rev-vdW-DF2 predicts that an ordered monolayer of the amine C6H7N (R-NH2 → RNH2*, R = phenyl) on bare tetragonal SrTiO3(001), SrO-ended (grafting density 2.2 molecules/nm², 2 per simulation cell) (remark: this kind of calculation missed its lab check; such tilts were far too large; protons moved, so the layer isn't quite the equation's product) has a tail tilt ⟨θ⟩ from the surface normal of 72.5 °.
rev-vdW-DF2 predicts that an ordered monolayer of the sulfonic acid C18H38O3S (R-SO3H → RSO3* + H*, R = octadecyl, H* on a surface anion) on unmodified AlN (10$\bar{1}$0) surface (grafting density 2.59 molecules/nm², 2 per simulation cell) (remark: this kind of calculation missed its lab check; such tilts were far too large) has a tail tilt ⟨θ⟩ from the surface normal of 61.5 °.
rev-vdW-DF2 predicts that an ordered monolayer of the carboxylic acid C7HF5O2 (R-COOH → RCOO* + H*, R = pentafluorophenyl, H* on a surface anion) on bare Cu2O(111) (2.15 molecules per nm², 2 per cell) (remark: this kind of calculation missed its lab check; such tilts were far too large; a non-stoichiometric surface may be more stable; protons moved, so the layer isn't quite the equation's product; includes a rearrangement of the surface) has a tail tilt ⟨θ⟩ from the surface normal of 30.5 °.
rev-vdW-DF2 predicts that an ordered monolayer of the alkyne C8H6 (Ge-H* + R-C≡CH → Ge-CH=CHR*, R = phenyl) on H-terminated Ge(111) (one H per surface Ge atom) (grafting density 4.81 molecules/nm², 2 per simulation cell) (remark: this kind of calculation missed its lab check; such tilts were far too large) has a tail tilt ⟨θ⟩ from the surface normal of 11.5 °.
rev-vdW-DF2 predicts that an ordered monolayer of the thiol C4H10S (R-SH → RS* + ½ H2, R = butyl) on clean Al(111) single-crystal surface (grafting density 4.15 molecules/nm², 2 per simulation cell) (remark: this kind of calculation missed its lab check; such tilts were far too large) has a tail tilt ⟨θ⟩ from the surface normal of 42.5 °.
rev-vdW-DF2 predicts that an ordered monolayer of the sulfonic acid C12H26O3S (R-SO3H → RSO3* + H*, R = dodecyl, H* on a surface anion) on bare rutile SnO2(110) (3.11 molecules per nm², 2 per cell) (remark: this kind of calculation missed its lab check; sensitive to the slab's thickness; such tilts were far too large) has a tail tilt ⟨θ⟩ from the surface normal of 56.5 °.
rev-vdW-DF2 gives an ordered monolayer of the silanetriol C4H12O3Si (O-H* + R-Si(OH)3 → O-Si(OH)2R* + H2O, R = butyl) on Si(111), with one OH on each top Si atom (grafting density 3.13 molecules/nm², 2 per simulation cell) (remark: this kind of calculation missed its lab check; such tilts were far too large; the silanes aren't cross-linked) a tail tilt ⟨θ⟩ from the surface normal of 20.5 °.
rev-vdW-DF2 gives an ordered monolayer of the carboxylic acid C8H8O2 (R-COOH → RCOO* + H*, R = benzyl, H* on a surface anion) on bare (0001)-oriented α-Al$_2$O$_3$ substrate (grafting density 5.11 molecules/nm², 2 per simulation cell) (remark: this kind of calculation missed its lab check; such tilts were far too large; includes a rearrangement of the surface) a tail tilt ⟨θ⟩ from the surface normal of 22.5 °.